DFT results

Formula; Method; Remark; Result
tetragonal ZrO2(100) with a Sb(0001) overlayer, fit 3; r2SCAN+rVV10; this method failed a lab check: work of separation; work of separation per unit area 0.514 J m⁻²
Ba2TiO4(010) with a Cu2ZnSiTe4(103) overlayer; r2SCAN+rVV10; -; "work of separation per unit area 0.983 J m⁻²; minimum distance across the interface d_min 1.62 angstrom; interface dipole potential 2.36 eV"
P63mc BeO(10-10) on Pnnm RuSb2(010); r2SCAN+rVV10; -; "work of separation per unit area 0.349 J m⁻²; minimum distance across the interface d_min 2.94 angstrom; interface dipole potential -0.0382 eV"
P42/mnm ZnF2(110) on 4H SiC(10-10); r2SCAN+rVV10; -; "work of separation per unit area 2.65 J m⁻²; minimum distance across the interface d_min 1.62 angstrom; interface dipole potential 0.539 eV"
Fm-3m LaBi(100) on Fm-3m CaO(100), fit 2; r2SCAN+rVV10; this method failed a lab check: work of separation; work of separation per unit area 0.583 J m⁻²
CsO(011) with a BeO(10-10) overlayer; r2SCAN+rVV10; -; "work of separation per unit area 0.227 J m⁻²; minimum distance across the interface d_min 3.23 angstrom; interface dipole potential 0.520 eV"
KMgF3(100) with a Dy(10-10) overlayer; r2SCAN+rVV10; this method failed a lab check: work of separation; work of separation per unit area 0.836 J m⁻²
HfSiO4(100) with a CdF2(111) overlayer; r2SCAN+rVV10; -; "work of separation per unit area 1.43 J m⁻²; minimum distance across the interface d_min 2.04 angstrom; interface dipole potential -0.374 eV"